First-principles data

Li4SeS3 (space group P3m1) by DFT-LDA -> mean electron effective mass 0.42 electron masses
Ti2FeNi3O8 (space group C2/m) by CHGNet 0.3.0 (machine-learned potential) -> transverse speed of sound in a polycrystal 2.327 km/s, elastic Debye temperature 353.0 K
Zr6CN5 (space group C2/m) by SCAN (remark: doubtful: it includes the strain energy of another functional's geometry) -> formation energy -1.87 eV per atom
(010)-oriented GaAl2P3 surface (space group Imm2), film thickness 17.4 Å by PW91 -> surface energy 0.94 J/m²
(001)-oriented beta-tin Si surface, film thickness 7.9 Å by BLYP -> density of states within about 0.4 eV of the Fermi level 0.409 states/eV per atom
(110)-oriented fcc Cu surface, film thickness 5.0 Å by GGA-PBE (remark: doubtful: it includes the strain energy of another functional's geometry) -> surface energy 1.53 J/m² [measured: Cu (fcc, Fm-3m): mean surface energy = 1.75 J/m²]
NaSc2AgO4 (space group C2/m) by GGA-PBEsol -> shortest distance between two atoms 2.097 Å
(100)-oriented CoAl surface (space group Pmmn), film thickness 8.0 Å by GGA-PBE -> surface energy 1.92 J/m²
MnPS3 (space group C2/m), substitutional vanadium impurity at the manganese site, 1 in every 6 substituted by rev-vdW-DF2 -> net spin moment of the cell 2 μB, largest spin moment on one atom 4.157 μB
HfN (space group P63/mmc), neutral N vacancy, 36-atom cell by GGA-PBEsol -> density of states within about 0.4 eV of the Fermi level 0.260 states/eV per atom
CSi3 (space group P-4m2), substitutional cobalt impurity at the silicon site (next to 2 C), 1 in every 24 substituted by GGA-PBEsol -> density of states within about 0.4 eV of the Fermi level 0.243 states/eV per atom
SnPbSi2Ge4 (space group I-4) by LAK -> energy of mixing from SnSiGe2 and PbSiGe2 in the I-42d structure 3.215 meV/atom
(11-20)-oriented Ga2NAs surface (space group P3m1), film thickness 7.3 Å by RPBE -> ionization potential 4.90 eV
CuAu-ordered Ga2SbAs, neutral vacancy on the antimony sublattice, 32-atom supercell, referenced to the pure elements by r²SCAN -> formation energy 2.74 eV
BiSbTe3, neutral Bi-on-Te antisite (next to 2 Bi and 1 Sb) in a sheet, 20-atom cell by GGA-PBEsol -> height between the outermost atoms 7.615 Å, mean outward shift of the defect site's first shell of neighbours -0.087 Å, largest shift of a host atom 0.122 Å
(11-20)-oriented MnZnTe2 surface (space group R3m), film thickness 4.3 Å by GGA-PBEsol (remark: not the ground state) -> ionization potential 4.77 eV
(100)-oriented NiFe surface (space group C2/m), film thickness 16.2 Å by r²SCAN -> density of states within about 0.2 eV of the Fermi level 0.796 states/eV per atom, spin polarisation near the Fermi level -63.38 %, largest spin moment on one atom 3.049 μB
Ni4GeSi (space group Pmn21) by DFT-LDA -> density of states within about 0.4 eV of the Fermi level 0.428 states/eV per atom
(010)-oriented CSi2 surface (space group C2/m), film thickness 6.5 Å by GGA-PBE -> density of states within about 0.2 eV of the Fermi level 0.236 states/eV per atom
Mg2CdO3 (space group I4/mmm) by AM05 -> calculated widest gap near the Fermi level 1.193 eV, calculated gap between filled and empty levels 1.193 eV
zinc-blende InBi, substitutional mercury impurity at the indium site, 1 in every 16 substituted by GGA-PBEsol -> density of states within about 0.4 eV of the Fermi level 0.157 states/eV per atom
Nb2TeSSe2, nanosheet by r²SCAN -> calculated band gap 0.00 eV
(010)-oriented AlTaO4 surface (space group Pbcn), film thickness 5.6 Å by GGA-PBEsol -> mean distance to the nearest neighbour 1.801 Å, distance between the film's outermost nuclei 4.388 Å, shortest distance between two atoms 1.764 Å
Ir2P (space group Fm-3m), Te substituting for P, 1 in 8 by GGA-PBEsol -> density of states within about 0.4 eV of the Fermi level 0.309 states/eV per atom
LiMgCo12P8 (space group P-6m2) by DFT-LDA (remark: doubtful: it includes the strain energy of another functional's geometry) -> formation energy -0.76 eV per atom
CoAl5, (001)-oriented film, thickness ≈ 13 Å, indexed as {111} in the underlying cubic cell, Fe substituted for the outermost Al by GGA-PBEsol -> net magnetic moment 0.34 μB per atom
(11-20)-oriented CuInO2 surface (space group R3m), film thickness 3.4 Å by GGA-PBEsol -> electron affinity 4.33 eV
(010)-oriented GeSi2N4 surface (space group P21/m), film thickness 7.4 Å by GGA-PBE -> electron affinity 4.72 eV
karrooite (MgTi2O5) (space group Cmcm), (001) surface, 5.0 Å film by GGA-PBEsol -> surface energy 1.36 J/m²
monoclinic HfO2 (space group P21/c), (010) surface, 10.4 Å film by GGA-PBE -> ionization potential 3.67 eV
C (space group R-3m), antimony on a lattice site, doped at 1 in 32, biaxially strained by +0.5% in the (111) plane by GGA-PBEsol -> lattice constant a 2.528 Å, lattice constant c 6.434 Å, mean distance from the doped site to its 4 nearest neighbours 1.911 Å, change in volume per atom 4.597 %
In4AlSb5 (space group Cm), neutral vacancy on the indium sublattice (site 1 of 4), 30-atom supercell by GGA-PBE (remark: doubtful: the moment doesn't fit the electron count, so bands are partly filled on this k-mesh) -> calculated gap between filled and empty levels 0.000 eV